Computed values

Q: What does r2SCAN+U shifted to the HSE06 gap give for trigonal TlMnGaF6 [P312, trigonal]?
A: The threshold energy for direct absorption of 1 per micrometer is 5.63 eV, the computed absorption onset relative to the band gap is 0.59 eV, the threshold energy for direct absorption of 10 per micrometer is 6.73 eV, the optical absorption coefficient for vertical transitions at a wavelength of 589 nm is 0.00 per μm and the ideal solar cell efficiency η (thickness L = 0.5 μm, direct absorption) is 0.0 %.

Task: estimate the r2SCAN+rVV10 shifted to the HSE06 gap result for tetragonal Cs3Ag2Br2Cl3 [I4/mmm, tetragonal].
Answer: threshold energy for direct absorption of 1 per micrometer 4.13 eV, computed absorption onset relative to the band gap 1.02 eV, threshold energy for direct absorption of 10 per micrometer 5.22 eV, optical absorption coefficient for vertical transitions at a wavelength of 589 nm 0.00 per μm and ideal solar cell efficiency η (thickness L = 0.5 μm, direct absorption) 0.0 %

Q: What does r2SCAN+rVV10 shifted to the HSE06 gap give for orthorhombic C7H9N [Fdd2, orthorhombic]?
A: The threshold energy for direct absorption of 1 per micrometer is 5.26 eV, the computed absorption onset relative to the band gap is 0.01 eV, the threshold energy for direct absorption of 10 per micrometer is 5.36 eV, the optical absorption coefficient for vertical transitions at a wavelength of 589 nm is 0.00 per μm and the ideal solar cell efficiency η (thickness L = 0.5 μm, direct absorption) is 0.0 %.

Q: What does r2SCAN shifted to the HSE06 gap give for trigonal Cs2TeF6 [P-3m1, trigonal]?
A: The threshold energy for direct absorption of 1 per micrometer is 5.21 eV, the computed absorption onset relative to the band gap is 0.09 eV, the threshold energy for direct absorption of 10 per micrometer is 5.27 eV, the optical absorption coefficient for vertical transitions at a wavelength of 589 nm is 0.00 per μm and the ideal solar cell efficiency η (thickness L = 0.5 μm, direct absorption) is 0.0 %.